Calculated properties

With r²SCAN+rVV10, we obtain for Nb₄SiTe₄ (Pbam) a DOS(EF) of 0.13 per eV per atom. With r²SCAN, we obtain for Co₂PtZr₂ (P4/mbm) a shortest Co–Co distance of 2.32 Å, a nearest-neighbour bond length d(Zr–Co) of 2.56 Å and a nearest-neighbour bond length d(Co–Pt) of 2.74 Å. With r²SCAN+rVV10, we obtain for Cs2PbZnCl6 (Fm-3m) an average volume per atom of 29.4 Å³/atom. Calculations on K₂O₄Pu (I4/mmm) with HSE06 yield a computed E_gap of 2.52 eV. Calculations on Ti2Pd6Pt (C2/m) with r²SCAN yield an abs. cross section per particle volume (small sphere in water, 400–700 nm) of 7.5 μm²/μm³ and an abs. cross section per particle volume (small sphere in water, 700–1350 nm) of 3.2 μm²/μm³. With r²SCAN, we obtain for As₄SbSn₃ (Cmmm) a ρλ along the worst axis of 10.5 ×10⁻¹⁶ Ω m². With r²SCAN, we obtain for Hf4Sb3 (I-43d) an average volume per atom of 22.3 Å³/atom. With r²SCAN+rVV10, we obtain for Sb₂Sc₃Te (P6₃/mmc) a ρλ along the worst axis of 162 ×10⁻¹⁶ Ω m².